Simulation summary

We ran rev-vdW-DF2 on CHCHCC adsorbed on Rh(100) and found that its d_min(C–Rh), adsorbate C to surface Rh is 2.01 angstrom, its length of the longest C-C bond within the adsorbed species is 1.46 angstrom and its intra-adsorbate C–H bond length is 1.10 angstrom.